Calculated properties

reaction Ni(iPr-amd)2(g) + 2 SiH2I2(g) → NiSi2(s) + 2 CH3CH(CH3)NCHCH3(g) + 2 C2H2(g) + 2 HCN(g) + 3 H2(g) + 4 HI(g), iPr-amd: N,N'-diisopropylacetamidinate by RPBE//rev-vdW-DF2 (remark: this method missed its lab check, putting depositions too far uphill) => reaction energy without zero-point or thermal corrections 8.90 eV, thermodynamic driving force as ΔG of reaction at 200 °C, each gas at 1 bar 0.55 eV, thermodynamic driving force as ΔG of reaction at 300 °C, each gas at 1 bar -0.91 eV, thermodynamic driving force as ΔG of reaction at 400 °C, each gas at 1 bar -2.37 eV
amorphous Ru35Mo65, melt-quenched, atoms at rest by PBEsol + Kubo-Greenwood (remark: the same calculation in r2SCAN missed its lab check on glasses; not fully relaxed; a learned potential made the glass) => residual resistivity ρ0 99.9 uOhm cm
zincite (zinc oxide), V_{Zn}-Hᵢ complex, net spin moment: 1 μB for charge 0, 0 μB for charge -1 by HSE06 (remark: such values missed their lab check) => ħω_eff, charge state q = 0, along the 0/-1 configuration coordinate 23 meV, relaxation energy in charge state -1, from the equilibrium geometry of charge state 0 0.87 eV, Huang–Rhys factor S for relaxation in charge state -1 from the geometry of charge state 0 26, ħω_eff, charge state q = -1, along the 0/-1 configuration coordinate 29 meV, emission FWHM at 0 K for electron capture in charge state 0 0.44 eV
O-covered Mo(110) (0.50 ML, threefold sites, 2×1), C atom (bonded to H, 2 C and Hf; one of 10 alike) of intact adsorbed HfCp2Cl2, adsorbate coverage of 0.89 per nm² by RPBE ΔSCF on r²SCAN+rVV10 geometries (remark: not checked against measurements; the hole is probably overscreened in this small cell) => core-level C 1s binding-energy shift (relative to C bonded to H, 2 C and Hf in gaseous HfCp2Cl2, after adding the adsorbate-free surface's work function) -0.33 eV
fluorinated α-Al₂O₃(0001) with 15.3×10¹⁴ F/cm², reaction Al* + 3 F* + 2 N2H4(g) → Al vacancy + AlF3(N2H4)2(g) at a top Al atom (originally bonded to 3 O and 3 F), surface unit cell of 1.37 nm² by HSE06-D3(BJ)//r²SCAN+rVV10 (remark: not checked against measurements) => overall reaction energy, normalized per atom removed 1.79 eV
As-site vacancy near the interface of Al₂O₃ atop As-terminated GaAs(001), 6.5 Å into the GaAs from interface 1, the upper As-terminated (001) face of GaAs against Al2O3, at a site bonded to 4 Ga, Fermi level at the VBM of GaAs, against grey As by r²SCAN (remark: one site in one model; not checked against measurements) => E_f (q = +3) 3.87 eV, E_f (q = +2) 3.70 eV, E_f (q = +1) 3.16 eV, E_f (q = 0) 3.64 eV
amorphous In-Ga-Zn oxide (In:Ga:Zn = 5:1:6), O vacancy with one H 2.7 Å away (charge 0; as H on metal; the missing O was bonded to 2 In and 2 Zn; the metals nearest to the vacant site are In at 2.0 Å, Zn at 2.0 Å, In at 2.2 Å, Zn at 2.7 Å and Ga at 3.6 Å) by LAK on r²SCAN geometries (remark: not checked against measurements; a learned potential made the glass; this form is never the stable one in HSE06) => In, Ga and H hyperfine-induced ESR width (SD of the full spectrum about its centre) 504.7 mT, standard deviation of the full EPR spectrum due to In, Ga and H hyperfine splittings excluding the largest-contributing nucleus 14.9 mT, fractional spin participation ratio in a supercell of approximately 160 atoms 0.030
Si-N bond breaking by H2O (aqueous, Si3N4 cluster model Si(OH)₃-NHSiH₃), +2 explicit H2O, pure H2O, associative by LC-ωPBE-D3(BJ)/SMD//B3LYP-D4 (remark: this method missed its lab check; ωB97M-V's Si-N barriers are far below those from measured etch rates) => effective activation Gibbs energy at 25 °C (maximum rise above the lowest preceding minimum, reactants included) 88.6 kJ/mol, log10(k_Eyring/s⁻¹) per bond at 25 °C in pure water -2.7
Ru diffusion along the Σ7 (321)[-111] symmetric tilt grain boundary in fcc Rh by r²SCAN (remark: this method missed its lab check; may depend on the cell's width; not relaxed in its magnetic state) => activation energy difference relative to bulk diffusion, along the easiest direction -1.86 eV, activation energy of the triple product sδD_gb minus that of bulk diffusion (easiest direction) -1.91 eV
iridium (Fm3̄m), cleavage through a sheet of Cr on Ir sites in the (111) plane, 1 Cr per 4 primitive in-plane unit cells (planar density 3.91 × 10¹⁴ cm⁻²), electrically neutral cell, fracture plane between layers initially 2.22 Å apart by r²SCAN (remark: r2SCAN probably overstates the clean faces' magnetism) => rigid separation energy in the large-separation limit 5.327 J/m^2
bare Cu(100), C atom (bonded to 3 H and C; one of 2 alike) of intact adsorbed Ru(EtCp)2, coverage 0.99 per nm² by r²SCAN+rVV10 (remark: partly dissociated, with a bond stretched by over 18%) => interatomic distance between bonded C and H atoms 1.09 angstrom, d(C–C) 1.52 angstrom, height z (z = 0 at the top heavy atom of the adsorbate-free surface) 3.5 angstrom
the reaction Ru(CH2CHCHCH2)(PhEt)* + O* → Ru(CH2CHCHCH2)* + cyclo[C(CH2CH3)(O)CHCHCHCHCH]* on Ru(0001), PhEt: ethylbenzene by harmonic transition-state theory on r²SCAN+rVV10//rev-vdW-DF2 (remark: the same calculation in rev-vdW-DF2 missed its lab check on barriers; the saddle is only one stage's, and another may be higher; a lower path, on which other bonds change too, may exist; the barrier may be far too high, as the path may not begin at the reactant's lowest pose; the path may not begin at the reactant's pose; DFT didn't follow the whole path) => log10 of the reverse reaction rate per site in s⁻¹ at unit coverages and 300 °C -1.9